Calculated properties

At the PBEsol level, HfO₈Sn₃ in Pm shows a mean Sn-site bond distance (CN = 5) of 2.061 Å.